Computed values

GeSi₃C₄ in Pm, monoclinic
functional: PBEsol
ΔHf: 0.68 eV per atom

TiCrO₄ in Pmn2₁, orthorhombic, [010], [001] shear strain component = +2.25%
functional: PBE
magnetization M: 0.33 μB/atom

TiCo in R3̄m, rhombohedral
functional: PBE
mean atomic volume: 13.6 Å^3/atom

Zr2Nb2WRe in C2/m
functional: PBE
mean atomic volume: 19.2 Å^3/atom

MgCdZnTe₃ in P3m1, trigonal, (0001)-plane biaxial strain: +1%
functional: r2SCAN
mean atomic volume: 32.9 Å^3/atom

BaSrSi₄ in P2/m, monoclinic
functional: PET-OMAD-S (machine-learned potential)
mean atomic volume: 23.7 Å^3/atom

ScAl₂B₂N₅ in R3m, rhombohedral
functional: LDA
electron effective mass m*: 2.04 m0

Cd₂Sb₂O₅ in P3̄m1, trigonal
functional: rev-vdW-DF2
remark: doubtful
mean density of states in a window of roughly ±0.2 eV centred on EF: 0.067 states/eV per atom

Ti2W2CoCu3 in I4mm
functional: EAM (force field)
remark: doubtful: it relaxed to a cell whose proportions differ from the given one's by over 8%
lowest zone-center optical phonon frequency (negative if imaginary): 99.04 cm⁻¹

Na₃Sb (sodium antimonide) in Pmm2, orthorhombic, P = 4 GPa
functional: r2SCAN
lattice parameter a: 3.278 Å
b-axis lattice constant: 5.196 Å
length of lattice vector c: 5.711 Å
mass density: 3.256 g/cm3
⟨dNN⟩: 3.132 Å
shortest bond length from Sb to its first coordination sphere: 3.104 Å
experiment: Na3Sb (hexagonal, P63/mmc) at ambient pressure: density = 2.67 g/cm³ (calculated from crystal structure)

In₂AlP₃ in P3m1, trigonal
functional: PBE
computed Eg^dir: 1.010 eV

B₂NSb in P6̄m2, hexagonal
functional: rev-vdW-DF2
remark: without LO-TO splitting
maximum zone-center phonon frequency (no LO-TO splitting): 1039 cm⁻¹

IrCo in R3̄m, rhombohedral, [112̄0] axis strained uniaxially by +0.8%
functional: LDA
remark: not the ground state
mean atomic volume: 12.1 Å^3/atom

Tb2CoGa12 in P4/nbm
functional: PBE
lattice parameter a: 5.960 Å
length of lattice vector c: 15.64 Å

wurtzite GaN in P63mc, +2.4% biaxial strain in the (11-20) plane
functional: GFN1-xTB (tight binding)
strain-induced change in total energy: 8.941 meV/atom
average of the two in-plane principal stresses (tension taken as positive): 4.474 GPa

SnGeSi₂O₈ in P1, triclinic, (001) biaxial strain, ε∥ = +2.4%, ε⊥ = 0
functional: PBEsol
strain-induced change in total energy: 0.827 meV/atom
average of the two in-plane principal stresses (tension taken as positive): 0.672 GPa